MoRh4 in I4/m, (110) surface, 12.8 Å film / HSE12 / work function φ: 4.5 eV